1. InGaAs2 [P3m1], +3% biaxial strain in the (11-20) plane: GGA-PBE unit-cell edge length a 4.289 Å, unit cell dimension c 14.32 Å, density 4.987 g/cm3, avg. NN distance rNN 2.597 Å, shortest center-to-vertex distance in the As coordination polyhedron 2.559 Å, longest center-to-vertex distance in the As coordination polyhedron 2.741 Å